Compound & Symmetry & Theory & Remark & ΔH_mix relative to CuInS2 (P-4m2) and CuInSe2 (P-4m2) [meV per atom] \\
\hline
ordered CuInSe0.25S1.75 & Imm2, orthorhombic & r2SCAN+D3(BJ) & doubtful: it includes the strain energy of another functional's geometry & 3.057 \\
ordered CuInSe1.25S0.75 & Imm2, orthorhombic & HSE06 & doubtful: it includes the strain energy of another functional's geometry & 6.604 \\
Cu4In4Se7S & Imm2 & HSE06 & doubtful: it includes the strain energy of another functional's geometry & 3.152 \\